The reaction O-H* + MoO2Cl2 → O-MoO2Cl* + HCl at a full inhibitor layer of benzotriazole (bound by benzotriazole + OH* → C6H4N3* + H2O; 2.1 per nm²), less one molecule per cell, on amorphous SiO2 with 4.1 OH per nm² (1.45 nm² cell) was studied in ωB97M-V//r2SCAN+rVV10 (remark: not checked against measurements; one patch of a glass that a learned potential made; the reference layer relaxed to a lower form; the slab has a lower form), where its apparent activation energy relative to the separated reactants equals 0.37 eV, its activation energy Ea referenced to the adsorbed state equals 1.29 eV, its final-state energy with products adsorbed, relative to reactants at infinite separation equals -0.13 eV and its reaction energy between isolated reactants and isolated products equals 0.18 eV.